First-principles data

crystal	case	method	remark	number of mobile carriers per dopant in the bands of the host
F-43m AlP host with carbon incorporated at 3.12% of the aluminum lattice positions (7.6×10²⁰ cm⁻³)	neutral dopants on a regular lattice, r2SCAN cell of the dopant-free crystal, SOC off	HSE06 on r2SCAN geometries	not checked against measurements; one dopant per cell can't show mixed charge states	0.00